According to r2SCAN, Co2Ni2Be3Ge in R-3m has a magnetic moment of 0.00 μB per atom.
At the r2SCAN level, cubic Li-Y-Zn compound LiYZn₂ in Fm-3m, #225 shows a magnetic moment of 0.00 μB per atom.
At the HSE06 level, tetragonal strontium gold hydride (SrAuH) in P4/nmm, #129 shows a magnetic moment of 0.00 μB per atom.
At the r2SCAN level, hexagonal Lu-Pd-Pt-Pb compound Lu₃Pd₂PtPb₃ in P-62m, #189 shows a magnetic moment of 0.00 μB per atom.